Computed values

[PBEsol + Boltzmann transport with a constant mean free path] alpha-NbPd3, geometry optimized at the r²SCAN level (remark: not checked against measurements): transverse orbital magnetoresistance ratio averaged over three axes for field times mean free path of 100 T nm = 0.40 %, transverse orbital magnetoresistance ratio averaged over three axes for field times mean free path of 1000 T nm = 22 %, ordinary (orbital) longitudinal magnetoresistance averaged over three axes at a field–mean-free-path product of 100 T nm = 0.19 %, ordinary (orbital) longitudinal magnetoresistance averaged over three axes at a field–mean-free-path product of 1000 T nm = 12 %
[r2SCAN] cubic Mo (Im-3m), free-standing (100) slab, 0.47 nm thick,, 3-atomic-layer-thick film (remark: not checked against measurements; magnetic here, unlike the bulk, perhaps spuriously): formation energy per atom relative to the parent bulk crystal at 0 K = 1.491 eV/atom, excess energy normalized by the nominal surface area at 0 K = 3.60 J m⁻²